Computed values

An O atom (bonded to C) of intact adsorbed CO2 on amorphous HfO₂ with a surface fluorine density of 6.7 nm⁻² (adsorption density 0.84 nm⁻²) was studied in PBEsol ΔSCF on r²SCAN+rVV10 geometries (remark: not checked against measurements; one small patch, and a learned potential made the glass; the surface is metastable, as it has a lower form; a bond of the surface opens; less sure, as electrons probably drifted into a level that the hole pulls down), where its core-level O 1s binding-energy shift (relative to O bonded to C in gaseous CO2) equals -0.27 eV.